{"compound": "diamond-cubic Ge", "space_group": "Fd-3m", "system": "Cd on Ge's site, charge -2, no free-carrier scattering, 1e20 defects/cm³", "method": "r2SCAN + T-matrix and Boltzmann transport", "remark": "this method missed its lab check on dopants that give free carriers", "κL (300 K, defect mass perturbation only) [W/(m K)]": 54.7, "κ_lat at 300 K with the defect modeled as a pure force-constant perturbation [W/(m K)]": 39.2}
{"compound": "the reaction Mo((CH3)3CN)2Cl2* + Al* → Mo((CH3)3CN)2Cl* + AlCl* on Mo(110)", "method": "r2SCAN+rVV10//rev-vdW-DF2", "remark": "this method puts whole depositions too far uphill", "reaction energy relative to isolated adsorbed species, without coadsorbate interactions [eV]": 0.17}
{"compound": "a 3-atom Ir cluster on bare rutile TiO2(110)", "system": "lowest heaped or upright form", "method": "r2SCAN+rVV10", "remark": "depends on the slab's thickness", "d_min(Ir-Ir) in the cluster [Å]": 2.38, "nearest-neighbour distance to surface O [Å]": 2.08, "sum of the Bader charges of the cluster atoms [e]": 0.47, "Hirshfeld net spin population N↑ − N↓ of the cluster [μB]": 2.9, "adhesion energy relative to the free cluster frozen in its supported geometry (positive = bound) [eV]": 5.41}
{"compound": "dimerized Si(100)-(2×1) with one terminal Si-F bond per dimer atom", "system": "etch step F2(g) → F (on a further Si and a further Si) + F (on the site's neighbour Si), with the surface's Si-Si parted (the first reaction of F2 near the C-Si back bond of (*Si)2(*SiF)CF; C in place of the reacting Si atom), 1.18 nm² slab model", "method": "HSE06-D3(BJ)//r2SCAN+rVV10", "remark": "not checked against measurements", "E_ads of the reactant (negative if bound) [eV]": 0.03, "reaction energy ΔEr (product relative to isolated reactants) [eV]": -5.81}
{"compound": "dissociation of adsorbed AlH(CH3)2 into adsorbed Al(CH3)2 and H on the Al/Ir-terminated IrAl(110) surface", "method": "harmonic transition-state theory on optB88-vdW//rev-vdW-DF2", "remark": "the same calculation in rev-vdW-DF2 missed its lab check on barriers; a bond is so stretched that an adsorbate may be little more than its pieces; it probably has a faster way to split", "log10 k_fwd (s⁻¹) at 200 °C": 10.3, "log10 k_fwd (s⁻¹) at 300 °C": 10.8, "log10 k_fwd (s⁻¹) at 400 °C": 11.2}
{"compound": "amorphous phase of In-Ga-Zn-O with 4:1:1 cation stoichiometry", "system": "O atom (neighbours Ga at 1.90 Å (which has 6 O), Zn at 1.96 Å (5 O), In at 2.02 Å (5 O); 3.18 Å from the defect) at an O vacancy (charge +2; the missing O was bonded to 3 In and 1 Zn; nearest metals In at 2.4 Å, In at 2.6 Å, Zn at 2.6 Å, In at 2.7 Å and In at 3.3 Å)", "method": "DFT (r2SCAN)", "remark": "not checked against measurements; a learned potential made the glass; without the cell's charged background, about 0.2 eV higher per unit of positive charge; with the core hole its sign may differ", "O 1s XPS binding energy shift (initial-state approximation) referenced to the mean of all O sites in the defect-free film [eV]": -0.37, "initial-state O 1s core-level shift (CLS) from the same atom's binding energy in the pristine structure [eV]": -0.65}
{"compound": "pair of neutral Cs and Au atoms in vacuum", "system": "lowest-energy electronic solution found, interaction potential in units of the bare nucleus–nucleus Coulomb energy", "method": "scalar-relativistic r2SCAN", "remark": "not checked against measurements", "Coulomb screening function at an internuclear distance of 0.4 Å": 0.0582, "Coulomb screening function at an internuclear distance of 0.45 Å": 0.0459, "Coulomb screening function at an internuclear distance of 0.5 Å": 0.0369, "Coulomb screening function at an internuclear distance of 0.6 Å": 0.0248, "Coulomb screening function at an internuclear distance of 0.7 Å": 0.0167, "Coulomb screening function at an internuclear distance of 0.8 Å": 0.0116}
{"compound": "borosilicate glass with four B to 15 Si (modelled as Si30B8O72)", "system": "reaction B-O + H2O → B-OH + H-O of one molecule with one B-O bond, at one 1.36 Å bond picked for a low transition state, with the attacked B bonded to 3 O, and the leaving O to 1 B and 1 Si at an angle of 141° to the bond", "method": "rev-vdW-DF2 on r2SCAN+rVV10 geometries", "remark": "barely checked against measurements; the glass is a bond-switching model; probably about 0.2 eV too low, to judge by coupled cluster on molecules", "E(TS) − E(free molecule) − E(empty glass) [eV]": 0.33, "barrier height from the molecule's lowest-energy configuration adjacent to the bond [eV]": 0.81}
{"compound": "hydroxyl-terminated monoclinic HfO2(-111) with 2.3 terminal and 2.3 bridged OH per nm²", "system": "band of the symmetric Si-C stretch of CH3 bonded to Si (one mode per cell) at the reacting site after the step O-H* + SiMe3(NMe2) → O-SiMe3* + HNMe2, A_cell = 1.3 nm²", "method": "rev-vdW-DF2", "remark": "not checked against measurements; the product may have lower forms", "IR band intensity per simulation cell (electric field along the surface normal) [km/mol]": 0.1}
{"compound": "a-Al2O3 (7.2 OH/nm²)", "system": "reaction triazole → C2H2N3* + H* (by N-H scission; triazole = 1,2,4-triazole), 10 Pa gas pressure, 1.11 nm² cell", "method": "transition-state theory on HSE06-D3(BJ)//r2SCAN+rVV10", "remark": "r2SCAN+rVV10 missed its lab check on sticking probabilities; includes a surface proton's move; one patch of a glass that a learned potential made; other bonds change too; the slab has a lower form; with estimated vibrations", "log10[k(250 °C)/s⁻¹] for the adsorbed precursor state reacting": 4.1}
{"compound": "interstitial O in amorphous In-Ga-Zn oxide (In:Ga:Zn = 3:1:1)", "system": "at a site where it rests at charge 0 as a peroxide ion, with O bonded to Ga at 2.08 Å, In at 2.11 Å, and O bonded to In at 2.18 Å, In at 2.24 Å, In at 2.43 Å, Fermi level at the conduction band minimum, against ½O2", "method": "DD-PBE0", "remark": "a learned potential made the glass; not checked against measurements, and a related check on crystals missed; one site in one model", "formation energy in charge state 0 [eV]": 1.09, "formation energy in charge state -2 [eV]": -1.49}
{"compound": "beta-silicon nitride", "space_group": "No. 176", "system": "Zn in an interstitial position", "method": "DD-RSH-CAM", "remark": "a lower state may be missing; a charge may not be stable; the carriers may be the host's own; this method missed its lab check", "lowest thermodynamically stable charge state [e]": -3}
{"compound": "RuO2 (ruthenium dioxide)", "space_group": "No. 136", "system": "one H atom captured by the Ru monovacancy, H at a site neighboring 1 O", "method": "PBEsol on rescaled r2SCAN geometries", "remark": "not checked against measurements; run without spin, though r2SCAN would give the crystal moments", "Eb of interstitial H to the vacancy (no ZPE, Eb > 0 for attraction) [eV]": 1.24}
{"compound": "AlN (wurtzite), Ca content 12.5% and Ti content 12.5% of cation sites", "system": "cell and ions relaxed to zero stress, one Al36Ca6Ti6N48 SQS cell, single ferroelectric domain", "method": "DFT (r2SCAN)", "remark": "not checked against measurements", "second-order elastic constant C11 [GPa]": 309, "second-order elastic constant C12 [GPa]": 138, "second-order elastic constant C13 [GPa]": 113, "second-order elastic constant C33 [GPa]": 267, "second-order elastic constant C44 [GPa]": 95}
{"compound": "AlN (wurtzite), Mg content 8.33% and Ti content 8.33% of cation sites", "system": "(0001) film, equibiaxial strain -1%, one SQS realization (Al40Mg4Ti4N48), single polarization domain", "method": "DFT (r2SCAN)", "remark": "not checked against measurements", "e33 [C m⁻²]": 1.54, "e31 [C m⁻²]": -0.63, "e15 [C m⁻²]": -0.32, "effective thin-film piezoelectric coefficient e31,f [C m⁻²]": -1.15}
{"compound": "a-SiO2 (4.1 OH/nm²)", "system": "RuO4 adsorbed on a full inhibitor layer of (dimethylamino)trimethylsilane (bound by SiMe3(NMe2) + H* → SiC3H9* + C2H7N; 2.8 per nm²), slab cell with a surface area of 1.45 nm²", "method": "transition-state theory on HSE06-D3(BJ)//r2SCAN+rVV10", "remark": "not checked against measurements; one patch of a glass that a learned potential made; the slab has a lower form; with estimated vibrations", "Arrhenius parameter Ea of molecular desorption at 250 °C [eV]": 0.29, "log10 of the molecular desorption rate constant in s⁻¹ at 150 °C": 11.9, "log10 of the molecular desorption rate constant in s⁻¹ at 250 °C": 12.6, "log10 of the molecular desorption rate constant in s⁻¹ at 350 °C": 13.0}
{"compound": "Cu2O(100) with 5.6 bridging OH per nm² (a model of copper's native oxide)", "system": "reaction O-H* + Ru(C6H6)(chd) → O-Ru(C6H6)(chd·H)* (Ru(C6H6)(chd) = (benzene)(1,3-cyclohexadiene)ruthenium), 1.43 nm² cell, gas at 10 Pa", "method": "transition-state theory on HSE06-D3(BJ)//r2SCAN+rVV10", "remark": "r2SCAN+rVV10 missed its lab check on sticking probabilities; a lower path may exist; the product can fall back, so it assumes a further step that takes 1 s; with estimated vibrations", "common logarithm of the net per-site reaction rate in s⁻¹ at 150 °C, competition from other reactions ignored": -13.5, "common logarithm of the net per-site reaction rate in s⁻¹ at 250 °C, competition from other reactions ignored": -13.5, "common logarithm of the net per-site reaction rate in s⁻¹ at 350 °C, competition from other reactions ignored": -13.5, "common logarithm of the net per-site reaction rate in s⁻¹ at 450 °C, competition from other reactions ignored": -13.4}
{"compound": "HBr on an otherwise clean Cu(111) surface", "system": "non-dissociative adsorption, θ = 1.14 nm⁻²", "method": "r2SCAN+rVV10", "remark": "at best metastable, as a reacted form is lower in r2SCAN+rVV10", "shortest bond from adsorbate Br to surface Cu [Å]": 2.83, "maximum adsorption-induced Br–H bond length change [Å]": 0.014}
{"compound": "amorphous phase of In-Ga-Zn-O with 2:3:1 cation stoichiometry", "system": "O atom (bonded to 1 In, 1 Ga and 1 Zn; 3.90 Å from the defect) at interstitial H (charge -1; as a hydroxyl; nearest metals Zn at 2.5 Å, Ga at 2.5 Å, Ga at 2.6 Å, Ga at 2.8 Å and Ga at 3.2 Å)", "method": "DFT (r2SCAN)", "remark": "such values missed their lab check; a learned potential made the glass; metals trap two of the electrons, and in HSE06 such forms are almost never as stable as charge +1", "¹⁷O quadrupolar coupling constant C_Q [MHz]": -5.26, "quadrupolar asymmetry parameter ηQ": 0.56}
{"compound": "amorphous phase of In-Ga-Zn-O with 1:1:4 cation stoichiometry", "system": "13 non-hydroxyl O atoms (those within 4 Å of the defect) at interstitial H (charge +1; as a hydroxyl; nearest metals Ga at 2.5 Å, Zn at 2.5 Å, Zn at 2.5 Å, Zn at 2.6 Å and Zn at 2.9 Å)", "method": "DFT (r2SCAN)", "remark": "not checked against measurements; a learned potential made the glass; without the cell's charged background, about 0.2 eV higher per unit of positive charge", "average initial-state O 1s BE shift vs. the same atoms in the defect-free cell [eV]": 0.16}
{"compound": "InGaZnO4 (IGZO)", "space_group": "No. 10", "system": "Sn–Zn defect pair (Sn_In–Zn_Ga), Ga and Zn ordered in rows, charge +1, spin 1/2, on the In site with 6 O at a mean 2.19 Å, about Cs symmetry, nucleus: Sn with 6 O at 2.07 to 2.11 Å, part of the defect, 5.81 Å from the atom with the most spin", "method": "DD-PBE0 on HSE06 geometries", "remark": "the isotropic part lacks core polarization", "a_iso(¹¹⁹Sn) [MHz]": 3.56, "anisotropic part (A∥ − a)/2 of the ¹¹⁹Sn hyperfine interaction [MHz]": -0.18}
{"compound": "the Σ3 (55-1)/(117)[1-10] asymmetric tilt grain boundary in rock-salt MgO", "method": "hybrid DFT (HSE06)", "remark": "not checked against measurements", "interfacial energy of the grain boundary [J/m2]": 2.221}
{"compound": "GaN(000-1) with adsorbed H", "system": "reaction H(g) + H* → H2(g) (abstraction by a radical) at a surface N atom, H on 3 of every 4 surface atoms, 1.05 nm² slab cell", "method": "transition-state theory on RPBE//r2SCAN+rVV10", "remark": "r2SCAN+rVV10 missed its lab check on barriers", "log10 of the reaction rate per free site in s⁻¹ from the gas at 1 Torr and 700 °C": 4.4, "log10 of the reaction rate per free site in s⁻¹ from the gas at 1 Torr and 900 °C": 4.6, "log10 of the reaction rate per free site in s⁻¹ from the gas at 1 Torr and 1100 °C": 4.8}
{"compound": "InMe3 adsorbed on a free monolayer of MoS2, with one top S in 16 missing", "system": "non-dissociative adsorption, θ = 0.72 nm⁻²", "method": "r2SCAN+rVV10", "net QTAIM charge of the adsorbate [e]": -0.02, "vacuum energy level shift on adsorption [eV]": 0.11}
{"compound": "amorphous-phase In2O3", "system": "O atom (bonded to 4 In; 3.92 Å from the defect) at interstitial H (charge +1; as a hydroxyl; nearest metals In at 2.5 Å, In at 2.6 Å, In at 2.9 Å, In at 3.1 Å and In at 3.3 Å)", "method": "HSE06 on r2SCAN geometries", "remark": "such values missed their lab check; a learned potential made the glass; the structure isn't a minimum in HSE06", "¹⁷O quadrupolar coupling constant C_Q [MHz]": 2.32}
{"compound": "boron-doped wurtzite GaN (16.7% of cation sites)", "system": "(0001) thin film under +2% biaxial strain, one quasirandom Ga40B8N48 supercell", "method": "r2SCAN+rVV10", "calculated density [g/cm³]": 5.813, "effective frequency of polar phonons polarized perpendicular to c [cm⁻¹]": 545, "effective polar-mode frequency along the c-axis [cm⁻¹]": 551}
{"compound": "Ir (iridium)", "space_group": "No. 225", "system": "under [110] uniaxial tensile stress", "method": "DFT (r2SCAN)", "remark": "this method missed its lab check; in r2SCAN an instability sets in before the peak", "tensile σ_ideal (first true-stress peak) [GPa]": 30.3, "σ_ideal/E": 0.049}
{"compound": "interstitial H in a stack of orthorhombic Hf0.5Zr0.5O2 between W(001) electrodes with 6.0 more O per nm²", "system": "interface 1, outermost electrode plane, sheet density 7.5×10¹³ cm⁻²", "method": "DFT (PBEsol)", "remark": "one site in one model; not checked against measurements", "E^f at EF of the metal electrode, vs. H2 molecules [eV]": -0.43}
{"compound": "wet-etch step in which water, with the help of H3PO4(aq), cleaves the B-O bond of B(OH)F-OSi(OH)3 (model cluster for borosilicate glass)", "system": "associative pathway, 3 additional explicit waters, etchant concentration 1 mol/L", "method": "B3LYP-D4/C-PCM", "remark": "this method missed its lab check", "Gibbs free energy rise ΔG (25 °C, between the two barrier-defining points of ωB97M-V) [kJ/mol]": 56.0}
{"compound": "wurtzite Ga0.75Sc0.25N with B on 2.08% of the cation sites", "system": "stress-free, one quasi-random Ga35Sc12BN48 cell", "method": "DFT (r2SCAN)", "remark": "not checked against measurements", "k_t² [%]": 6.3}
{"compound": "Mo(cyclo[CCHCHCHCH])Cp adsorbed on Si-terminated tetragonal MoSi2(112)", "method": "rev-vdW-DF2", "remark": "this method missed its lab check; some starts fell apart, so it may be short-lived", "ΔEf (vs. Mo(s), CH4(g), H2(g)) [eV]": 9.75}
{"compound": "CH3CH2CH3(a) → CH3CH2CH2(a) + H(a) on the Si-terminated (112) face of the tetragonal polymorph of WSi2", "method": "optB88-vdW//rev-vdW-DF2", "remark": "not checked against measurements", "reaction energy relative to isolated adsorbed species, without coadsorbate interactions [eV]": -0.85}